formula	case	method	remark	change in harmonic vibrational wavenumber when magnesium-26 replaces magnesium-24 in the defect center [cm⁻¹]
ZnO	Si-Mg pair (Si_Zn–Mg_Zn), charge +2, Cs symmetry, local vibrational mode: the 5th highest of 9 found about its light atoms	r²SCAN	its lab check passed, but had no case like this; further local modes may be missing; may lie within the host's longitudinal optical band	-5.8